DFT results

Compound  System  Method  Remark  Result
surface reaction CH$_{3}$CH$_{2}$CH$_{2}$CH$_{2}$_ads → CH$_{3}$CH$_{2}$CH$_{2}$CH_ads + H_ads on single-crystal Rh(100)  -  r²SCAN+rVV10//rev-vdW-DF2  the same calculation in rev-vdW-DF2 missed its lab check  activation energy from the adsorbed reactant 0.28 eV
the reaction CH3OH* → CH2OH* + H* on Mo(110) precovered with 6.2 I per nm²  1.12 nm² cell  rev-vdW-DF2  this method missed its lab check on clean surfaces' barriers  activation energy from the adsorbed reactant 1.09 eV; reverse activation barrier from the separately adsorbed products 0.99 eV; transition-state energy referenced to the vapor-phase reactant 0.57 eV; transition-state energy relative to that on the clean surface, both referenced to the gas phase 0.71 eV